Q: What does r²SCAN+rVV10 give for the etch step (*Si)SiCl3 + Cl(g) → *Si• + SiCl4(g) (Cl• breaking the last Si-Si back bond; once the site has reacted with 2 HCl) on (111) surface of silicon with one H atop every top-layer Si atom (lateral cell area of 1.15 nm²) (remark: not checked against measurements; without the halogen atom's spin-orbit coupling)?
A: The adsorption energy of the unreacted molecule (negative = exothermic) is -0.32 eV and the ΔEr from isolated reactants to desorbed products is -2.77 eV.

Q: What does HSE06 on r²SCAN geometries give for a Ga atom (bonded to 4 O at 1.84 to 1.87 Å) (the higher in coupling of 2 such) in amorphous In-Ga-Zn-O (In:Ga:Zn = 2:2:1) (undefected host, quenched structure no. 5) (remark: such values missed their lab check; a learned potential made the glass)?
A: The ⁷¹Ga C_Q is 10.0 MHz.

Q: What does rev-vdW-DF2 give for cyclo[CCCHCHCHCH]_ad + O_ad → cyclo[CCCCHCHCH]_ad + OH_ad on the (321) surface of Mo (remark: this method missed its lab check; the barrier may be too low, as DFT didn't follow the whole path)?
A: The Ea relative to separately adsorbed reactants is 1.64 eV.

Q: What does transition-state theory on HSE06-D3(BJ)//r²SCAN+rVV10 give for the reaction [CH3S]* + Mo(CO)6 → [CH3S]Mo(CO)5* + CO at a full inhibitor layer of methanethiol (bound by MeSH + OH* → CH3S* + H2O; 4.5 per nm²) on OH-terminated amorphous Al2O3 (7.2 OH nm⁻²) (1.11 nm² surface unit cell, gas-phase pressure of 10 Pa) (remark: not checked against measurements; one patch of a glass that a learned potential made; the slab has a lower form; with estimated vibrations)?
A: The log10 of net reaction events per site per second at 150 °C, disregarding competing reactions is -6.5, the log10 of net reaction events per site per second at 250 °C, disregarding competing reactions is -5.2 and the log10 of net reaction events per site per second at 350 °C, disregarding competing reactions is -4.3.

Q: What does HSE06 give for one F atom replacing one O atom in amorphous In-Ga-Zn oxide (In:Ga:Zn atomic ratio 3:2:1) (host O site with Ga/Zn/In/In neighbours originally at 1.89/1.94/2.18/2.49 Å) (remark: a learned potential made the glass; not checked against measurements; one site in one model)?
A: The energy change on filling the oxygen vacancy from ½F2 (charge 0 before and +1 after, Fermi level at the conduction band edge, negative if favourable) is -4.65 eV and the energy change on filling the oxygen vacancy from ½F2 (charge +2 before and +1 after, Fermi level at the conduction band edge, negative if favourable) is -4.69 eV.

Task: estimate the ωB97M-V//ωB97X-D3(BJ) result for CH3 elimination from gaseous C3H8⁺ yielding C2H5⁺ (parent molecule: propane) (remark: not checked against measurements).
Answer: D(0 K) 1.08 eV

Q: What does LAK give for YCuPb (space group P63mc, no. 186) (r2SCAN-optimized geometry)?
A: The ⟨vF⟩ is 5.90 ×10⁵ m/s.

Task: estimate the HSE06//r²SCAN+rVV10 result for HCl/anatase-TiO2(101) (coverage 1.7 nm⁻², clean starting surface) (lateral cell area of 1.16 nm²).
Answer: surface-modification-induced change in vacuum level relative to the electrostatic potential at the slab center 0.48 eV

Task: estimate the PBEsol result for BiPdTe (space group P213) (r2SCAN structure) (remark: without dispersion, so weakly bound layers or chains may lie too far apart).
Answer: ⟨vF⟩ 5.27 ×10⁵ m/s

Task: estimate the transition-state theory on optB88-vdW//r²SCAN+rVV10 result for tricarbonyl(trimethylenemethane)ruthenium adsorbed on a full inhibitor layer of HCOOH (bound by HCOOH + NH2* → CHO2* + NH3; 4.3 per nm²), less one molecule per cell, on NH2/NH-terminated amorphous Si3N4 (4.3 NH2/nm², 4.3 NH/nm²) (lateral cell area: 1.16 nm²) (remark: not checked against measurements; one patch of a glass that a learned potential made; the slab has a lower form; with estimated vibrations).
Answer: kB T² d ln k_des/dT for molecular desorption at 250 °C 0.68 eV, log10 of the molecular desorption rate constant in s⁻¹ at 150 °C 9.5, log10 of the molecular desorption rate constant in s⁻¹ at 250 °C 11.1 and log10 of the molecular desorption rate constant in s⁻¹ at 350 °C 12.1

Task: estimate the BEEF-vdW on rescaled rev-vdW-DF2 geometries result for Si-terminated NbSi2(10-12) with one Nb atom 4.1 Å below the surface replaced by I (structural relaxation displaces iodine from the site) (remark: the same calculation in rev-vdW-DF2 missed its lab check on pure metals; a host atom moved far off its site).
Answer: E_f(I_Nb) vs. HI(g) − 0.5 H2(g) and solid Nb 6.41 eV

Task: estimate the r²SCAN ΔSCF on HSE06 geometries result for a Ge atom (bonded to 4 Si at 2.39 to 2.41 Å; 1.7 Å into the Si0.5Ge0.5 from the Si0.5Ge0.5/SiO2 interface at the channel's upper face) in a stack of HfO2/SiO2 gate stack on Si0.5Ge0.5(001) biaxially strained to Si (remark: atoms' shifts narrowly missed their lab check; one small model of the interface; the alloy is an ordered stand-in).
Answer: ΔBE(Ge 2p) vs. the Si0.5Ge0.5 interior mean 0.02 eV

Task: estimate the r²SCAN-D4//ωB97X-D3(BJ) result for the gas-phase ion-pair formation e⁻ + PH2(OSiMe3) → PH2⁻ + OSiMe3⁺ (rearranged) + e⁻ (remark: not checked against measurements).
Answer: Eth (thermochemical, 0 K) 8.68 eV

Q: What does HSE06 on r²SCAN+rVV10 geometries give for monoclinic (P21/c) HfO2 with Ca on 3.12% of the cation sites and compensating vacancies on 1.56% of the O sites (clamped to the polar phase's (111) plane at 0% biaxial strain, in its own lowest orientation, one quasi-random Hf31CaO63 cell) (remark: not checked against measurements; the monoclinic phase is strongly distorted)?
A: The ΔE_HOMO relative to the polar Pca2_1 film, aligned at the anions is -0.05 eV and the CBM position referenced to the CBM of the polar Pca21 film, using anion alignment is 0.17 eV.

Task: estimate the r2SCAN result for C_i near the SiO2/4H-SiC interface, polar (0001) and (000-1) faces (6.1 Å into the 4H-SiC from interface 2, the C face, (000-1), of 4H-SiC against SiO2, bonded to 1 C + 2 Si at charge +2, bonded to 4 Si at charge -2, Fermi level at the VBM of 4H-SiC, against graphite) (remark: one site in one model; the defect moves or rebonds away from this site; not checked against measurements).
Answer: formation energy for a defect charge of -2 10.82 eV

Q: What does LAK on r²SCAN geometries give for an O atom (bonded to 1 In, 1 Ga and 2 Zn; 2.41 Å from the defect) at an O vacancy holding one H (charge -1; as H on metal; the missing O was bonded to 2 In, 1 Ga and 1 Zn; nearest metals In at 2.0 Å, Zn at 2.0 Å, Ga at 2.5 Å, In at 2.6 Å and Zn at 3.1 Å) in amorphous In-Ga-Zn-O (In:Ga:Zn = 1:3:6) (remark: such values missed their lab check; a learned potential made the glass; the structure isn't a minimum in HSE06; metals trap two of the electrons, and in HSE06 such forms are almost never as stable as charge +1; includes a lasting rearrangement of the glass)?
A: The ¹⁷O quadrupolar coupling constant C_Q is -2.81 MHz.